Task: estimate the PET-OMat-S (machine-learned potential) result for YScN2 [Cm].
Answer: formation energy -1.83 eV/atom

Task: estimate the PET-OMat-S (machine-learned potential) result for rhombohedral Al4Ga3Sb5As2 [R3m, No. 160].
Answer: formation energy -0.17 eV/atom

Task: estimate the SevenNet-0 (machine-learned potential) result for monoclinic Co4Cu [Cm, No. 8].
Answer: formation energy 0.07 eV/atom

Task: estimate the MACE-MPA-0 (machine-learned potential) result for trigonal NbTa2 [P-3m1, No. 164].
Answer: formation energy 0.27 eV/atom

Q: What does LDA give for rhombohedral ZrNbSiN [R3m, No. 160]?
A: The formation energy is -1.06 eV/atom.

Task: estimate the PET-OMat-S (machine-learned potential) result for Fe3Co2Mn [P4/mmm].
Answer: formation energy 0.00 eV/atom

Q: What does PBE+D3(BJ) give for monoclinic CdSbSe3 [C2/m, No. 12]?
A: The formation energy is -0.18 eV/atom.

Task: estimate the PBE result for trigonal ScTaP2 [P-3m1, No. 164] (remark: doubtful: it includes the strain energy of another functional's geometry).
Answer: formation energy -1.09 eV/atom